Compound & Space group & System & Method & Result \\
\hline
Sr$_{2}$Cu$_{3}$O$_{5}$ (strontium copper oxide) & Cmmm, orthorhombic & (100) surface plane, 3.9 Å thick & r2SCAN+D3(BJ) & calculated band gap 0.00 eV \\
Cd$_{2}$HgTe$_{3}$ (cadmium mercury telluride) & C2, monoclinic & - & HSE12s & calculated largest E$_{g}$ near the Fermi energy 1.284 eV; calculated HOMO-LUMO gap 1.284 eV \\